* Hf2ZrGaN (Cmcm): r2SCAN average volume per atom 16.6 Å3/atom
* (102)-oriented defect chalcopyrite Ga2Se4Zn surface: r2SCAN surface energy per unit area 0.53 J/m^2
* monoclinic Mg3S2Se (Cc): r2SCAN κL along the highest-κ direction at room temperature (r2SCAN, BTE) 14.72 W/m·K
* scheelite-type NaO4Re: HSE06 computed E_gap 5.14 eV
* tetragonal Be4Co (I4/m): OFR2 net magnetization 0.00 μB per atom
* (31-1)-oriented monoclinic MoN2Y surface (C2/m): r2SCAN surface energy per unit area 1.08 J/m^2
* tetragonal AgLaOSe (P4/nmm): r2SCAN ΔHf -2.23 eV atom⁻¹
* monoclinic BeCa2N2 (P2_1/c): r2SCAN average volume per atom 13.1 Å3/atom